Formula	Symmetry	Case	Method	Remark	Result	observed
Cd7STe6	#160	v_Te^0 defect (site 5 of 6), simulation box of 42 atoms	DFT-HSE06	-	calculated widest band gap in the vicinity of the Fermi level 1.477 eV; calculated ε(lowest unoccupied) − ε(highest occupied) 1.477 eV	-
TiVO4	C2/m	-	DFT-HSE06	-	calculated bandgap energy 2.70 eV	-
NiYZn4	#187	-	MACE-MPA-0 (machine-learned potential)	-	Hill shear modulus 51.95 GPa; VRH Young's modulus 131.0 GPa; elastic modulus C11 156.5 GPa; elastic modulus C12 63.33 GPa; elastic modulus C13 54.28 GPa; elastic modulus C33 166.5 GPa	-
MgScZn3	#63	(001) face, film 8.7 angstroms in thickness	DFT (LDA)	-	mean density of states in a window of roughly ±0.2 eV centred on E_F 0.804 states/eV per atom	-
Mg6CdZnO8	C2/m	-	DFT-r2SCAN	-	calculated widest band gap in the vicinity of the Fermi level 3.468 eV; calculated ε(lowest unoccupied) − ε(highest occupied) 3.468 eV	-
In2Rh	#189	(10-10) face, film 19.2 angstroms in thickness	HISS	doubtful: it includes the strain energy of another functional's geometry	surface energy per unit area 1.10 J m⁻²	-
AuZn	P213	(001) surface, 5.0 Å film	DFT-r2SCAN	-	E_vac − E_F 4.63 eV	-
Al4N3P	#6	Si_N defect (site 2 of 3), sublattice concentration 1/12	DFT-PBEsol	-	net spin magnetisation per cell 1 μ_B; highest spin moment of any atom 0.167 μ_B	-
Cu2ZnSnO4	Pmm2	Ga substituting for Zn, 1 in 4	DFT-r2SCAN	-	mean density of states in a window of roughly ±0.4 eV centred on E_F 0.138 states/eV per atom; spin polarization near E_F -47.47 %; net spin magnetisation per cell 3.011 μ_B; highest spin moment of any atom 0.626 μ_B	-
Cd2MgTe3	#4	v_Cd^0 defect (site 1 of 2), simulation box of 24 atoms	DFT-r2SCAN	-	average outward movement of the atoms coordinating the defect site -0.129 Å; largest atomic shift in the host crystal 0.158 Å	-
TiW4	I4/m	-	r2SCAN+rVV10	-	average volume per atom 15.7 Å³/atom	-
chalcopyrite CuGaTe2	-	Sb_Ga defect, sublattice concentration 1/10	DFT-PBEsol	-	energy of substitution 1.69 eV	-
NpSe3	P21/m	sheet, 1 layer	PBEsol+D4	-	E_vac − E_F 5.37 eV	-
Ca2CuFeO3S	#129	-	DFT-HSE06	doubtful	calculated bandgap energy 0.68 eV	-
GeHoTi	#129	(100) face, film 4.0 angstroms in thickness	DFT-r2SCAN	-	total magnetic moment per atom 1.68 μB/atom	-
B2FeNb2	#127	-	HSE12s	-	mean density of states in a window of roughly ±0.4 eV centred on E_F 0.218 states/eV per atom; spin polarization near E_F -3.50 %; highest spin moment of any atom 3.261 μ_B	-
BaCaLa	#129	v_La^0 defect, simulation box of 24 atoms	DFT-r2SCAN	-	average outward movement of the atoms coordinating the defect site -0.288 Å; largest atomic shift in the host crystal 0.555 Å	-
LaNa2SbTe4	#10	La_Na^0 defect (site 1 of 2), relative to the pure elements, supercell of 32 atoms	DFT-HSE06	doubtful: it includes the strain energy of another functional's geometry	formation enthalpy -0.48 eV	-
Rb3NiO2	-	(100) film, about 9 Å thick	DFT-HSE06	-	IP 2.11 eV	-
Co2SnZr2	-	(100)-cut slab, ca. 11 Å thick, in the ordered crystal's own setting, outermost Co sites occupied by Ir	HISS	-	mean density of states in a window of roughly ±0.2 eV centred on E_F 0.501 states/eV per atom	-
Ni5As2	Ibam	-	BEEF-vdW	doubtful: it includes the strain energy of another functional's geometry	formation energy from the elements -0.20 eV atom⁻¹	Ni5As2 (P63cm): formation enthalpy -251.1 kJ/mol (single crystal, 298.15 K)
MgO3V	#63	Fe_V defect, sublattice concentration 1/8	r2SCAN+rVV10	-	energy of substitution 4.03 eV	-
Cs2H4Pt	#136	(100) face, film 12.2 angstroms in thickness	HSE12s	doubtful: it includes the strain energy of another functional's geometry	surface energy per unit area 0.17 J m⁻²	-
Br2CaClIn	#63	v_Br^0 defect, simulation box of 30 atoms	DFT (LDA)	-	calculated widest band gap in the vicinity of the Fermi level 2.186 eV; calculated ε(lowest unoccupied) − ε(highest occupied) 0.213 eV	-